{"compound": "reaction Rh(acac)(cod)* → Rh(acac)* + cod* on Rh(111) precovered with 3.8 NH per nm²", "system": "1.57 nm² cell, acac: acetylacetonate, cod: 1,5-cyclooctadiene", "method": "RPBE//rev-vdW-DF2", "remark": "DFT didn't follow the whole path", "transition-state energy referenced to the vapour-phase reactant [eV]": 3.57}
{"compound": "HCOOH* → HCO* + OH* on CO-precovered Ru(0001) (9.8 CO/nm²)", "system": "in-plane cell area 1.02 nm²", "method": "optB88-vdW//rev-vdW-DF2", "remark": "the same calculation in rev-vdW-DF2 missed its lab check on clean surfaces' barriers; the barrier may be too high, as the path starts above the reactants' lowest state; any barrier to entering the layer is left out", "transition-state energy referenced to the vapour-phase reactant [eV]": -0.14}
{"compound": "MoF6* → MoF5* + F* on Mo(110) precovered with 5.3 H/nm²", "system": "in-plane cell area 1.12 nm²", "method": "optB88-vdW//rev-vdW-DF2", "remark": "the same calculation in rev-vdW-DF2 missed its lab check on clean surfaces' barriers; any barrier to entering the layer is left out; DFT didn't follow the whole path; the saddle is mainly another motion than the bond's breaking; further bonds break past the saddle", "transition-state energy referenced to the vapour-phase reactant [eV]": -2.39}
{"compound": "(CH3)3CNH2* → CH3C(CH2)(CH3)NH2* + H* on Ir(111) precovered with 11.6 F/nm²", "system": "in-plane cell area 1.03 nm²", "method": "RPBE//rev-vdW-DF2", "remark": "any barrier to entering the layer is left out", "transition-state energy referenced to the vapour-phase reactant [eV]": -0.86}
{"compound": "decomposition of surface-bound Si3H8 to surface-bound SiH3SiH2 and SiH3 on silicon-terminated C54-TiSi2(111)", "method": "RPBE//rev-vdW-DF2", "remark": "an earlier saddle may be higher; it probably has a faster way to split", "transition-state energy referenced to the vapour-phase reactant [eV]": 0.73}